Calculated properties

1. 1T-tantalum carbosulfide: vdW-DF-cx net spin moment 0.0 μB per atom